Computed values

formula & space group & functional & remark & result \\
\hline
As2 Mg2 Zn1(0001) surface & P3m1 & DFT (r2SCAN) & - & E$_{surf}$ 0.7 J m-2 \\
Na1 Pb5 Tl5 & Cm & the Boltzmann equation for a metal (on r2SCAN's electron-phonon coupling, with PBEsol's spin-orbit correction) & - & electron MFP at room temperature (r²SCAN, incl. SOC correction if any) 2.1 nm; ρ$_{ph}$(300 K) from r2SCAN with any SOC correction 118.37 μΩ·cm; r2SCAN square-wire resistivity ρ (w = 8 nm, T = 300 K, any SOC correction included) 123.4 μΩ·cm; r2SCAN Drude scattering time τ of electrons at room temperature, including any SOC correction 3.1 fs; resistivity anisotropy ρ$_{max}$/ρ$_{min}$ 1.49; minimum eigenvalue of the electron-phonon resistivity tensor ρ$_e$-ph at room temperature 103.99 μΩ·cm \\
Cu2 Mg1 S3 Se1 Si1(11$\bar{2}$) surface & Cm & r2SCAN+rVV10 & - & E$_{surf}$ 0.7 J m-2 \\
In1 Mn1 O6 Te1 & Pc & Boltzmann equation in r2SCAN+U & without scattering by spins & ratio of κ$_{ph}$ along the most conductive direction to that along the least conductive (300 K, Boltzmann equation, r²SCAN+U) 1.41; κ$_{lat}$ along the lowest-conductivity axis (T = 300 K, BTE, r²SCAN+U) 6.36 W/m-K; Tr(κ$_{ph}$)/3 at room temperature from the phonon Boltzmann equation at the r2SCAN+U level 7.27 W/m-K \\